We ran OFR2 on TiW2Al9 in Fmmm (remark: doubtful: it includes the strain energy of another functional's geometry) and found that its E_form is -0.25 eV per atom.
When neutral H_i in Co8Pt in I4/mmm (simulation box of 27 atoms) is calculated with r2SCAN, the maximum atomic displacement in the host lattice is 0.047 Å.
When NbSb13Te21 in R3 is calculated with rVV10, the highest spin moment of any atom is 1.294 μB.
When Cr_Ta (site 1 of 2) in SrTa4O11 in P6322 (site fraction 1/8) is calculated with r2SCAN, the theoretical electronic gap between occupied and empty levels is 0.608 eV.
When Ta5Pd in P4/mmm is calculated with r²SCAN+rVV10, the volume is 17.3 Å³ per atom.
When neutral V_S in La2OS2 in Ibam (simulation box of 30 atoms) is calculated with r2SCAN (remark: doubtful: the moment doesn't fit the electron count, so bands are partly filled on this k-mesh), the total magnetization of the cell is 1.088 μB and the highest spin moment of any atom is 0.037 μB.
We ran MGGAC on ordered BaMgAl0.5Ga0.5 in Imma and found that its density of electronic states g(E) within roughly 0.4 eV on either side of the Fermi level is 0.650 states/eV per atom.
When neutral V_Li in Rb2LiAlH6 in P-3m1 (relative to the pure elements, supercell of 60 atoms) is calculated with r2SCAN, the ΔEf is 3.15 eV.
We ran r2SCAN on the (101) surface of Tl2SeI4 in I4/mmm (5.9 Å film) and found that its electron affinity is 3.93 eV.
We ran DD-RSH-CAM+SOC on In substituting for Ga (site 3 of 3) in Ga5AlN5As in P3 (20% In) and found that its theoretical width of the largest electronic gap close to EF is 2.308 eV and its theoretical electronic gap between occupied and empty levels is 2.308 eV.
We ran r2SCAN on Cl substituting for I in RbH2SeI in Pmma (12.5% Cl) (remark: doubtful) and found that its c is 6.343 Å and its avg. dopant–NN distance (2 neighbors) is 2.447 Å.
When a neutral Zr-on-Hf antisite in HfZr3N2 in P-3m1 (36-atom cell, from the pure elements) is calculated with r²SCAN+SOC (remark: doubtful: it includes the strain energy of another functional's geometry), the ΔEf is 0.03 eV.